Simulation summary

GeO (space group P212121), at 600 K
functional: r²SCAN
lattice thermal conductivity: 1.5 W/(m K)
isotopically pure lattice thermal conductivity: 1.5 W/(m K)
κ_L at 100 nm grain size: 1.3 W/(m K)
lattice thermal diffusivity: 0.58 mm²/s
C_V per unit volume: 2.55 MJ/(m³ K)
heat-capacity-weighted anharmonic phonon linewidth as a percentage of frequency: 6.4

Ba2MoO5 (space group P1)
functional: r²SCAN
remark: signs depend on the cell's orientation
piezoelectric constant d11: -6.8 pC/N
piezoelectric constant d12: 3.9 pC/N
piezoelectric constant d13: 0.6 pC/N
piezoelectric constant d14: 0.5 pC/N
piezoelectric constant d15: 0.1 pC/N
piezoelectric constant d16: 0.1 pC/N

W3Mo (space group Immm)
functional: r²SCAN
remark: without LO-TO splitting
highest-frequency Γ mode without LO–TO splitting: 259 cm-1

TeSe2 (space group P21)
functional: r2SCAN+rVV10 and r2SCAN
elastic stiffness constant C46: 1.6 GPa

Sr3CoInO6 (space group R-3c)
functional: r2SCAN+U
rms displacement of O along c at 298 K: 0.072 Å
O RMS displacement ⊥ c at 298 K: 0.078 Å

MgO (space group P63mc), at 300 K
functional: r²SCAN
frequency at which the normalised accumulated lattice thermal conductivity for 100 nm crystallites reaches 50%: 213 cm-1
frequency at which the normalised accumulated lattice thermal conductivity for 100 nm crystallites reaches 90%: 393 cm-1

SrTe3O8 (space group P42/m)
functional: r²SCAN
percentage lattice strain Δa/a at 1% volume dilatation: 0.41
per cent change in c-axis length for a unit-cell volume change of 1 per cent: 0.18

Li2CdSiO4 (space group Pmn21), at 300 K
functional: r²SCAN
a-axis κ_ph within one 100 nm crystallite: 5.5 W/(m K)
intragranular κ_lat along the b axis (grain size 100 nm): 2.5 W/(m K)
lattice thermal conductivity along the c axis within a single 100 nm grain: 3.9 W/(m K)

Ge3O4 (space group Pbam)
functional: HSE
ε_∞: 4.83
RI: 2.20
birefringence Δn: 0.358
below-gap reflectance: 0.140
α_el: 12.1 Å³ per formula unit

pyrite-type MgTe2 (space group Pa-3), electron carriers
functional: r2SCAN+SOC
remark: The undoped crystal's own electrons and holes change the coefficient by 10 μV/K or more up to 10¹⁸ per cm³ at 900 K, and the second set's often at heavier doping and lower temperature too. Those values hang on the gap, and on giving electrons and holes the same relaxation time. r2SCAN usually makes a gap too narrow. HSE06 gives these bands a gap of 1.73 eV
Seebeck coefficient (1e+18 cm⁻³ doping, 300 K): -408 μV K⁻¹
Seebeck coefficient (1e+19 cm⁻³ doping, 300 K): -218 μV K⁻¹
Seebeck coefficient (1e+20 cm⁻³ doping, 300 K): -85 μV K⁻¹
Seebeck coefficient (1e+21 cm⁻³ doping, 300 K): -65 μV K⁻¹

In3VO7 (space group Cmcm), holes
functional: r2SCAN+SOC
Seebeck coefficient (1e+18 cm⁻³ doping, 600 K): 784 μV K⁻¹
Seebeck coefficient (1e+19 cm⁻³ doping, 600 K): 586 μV K⁻¹
Seebeck coefficient (1e+20 cm⁻³ doping, 600 K): 389 μV K⁻¹
Seebeck coefficient (1e+21 cm⁻³ doping, 600 K): 204 μV K⁻¹

Mg3Se2S (space group Cc)
functional: r2SCAN+rVV10
percentage lattice strain Δa/a at 1% volume dilatation: 0.33
Δb/b (%) per 1% ΔV/V: 0.34
per cent change in c-axis length for a unit-cell volume change of 1 per cent: 0.33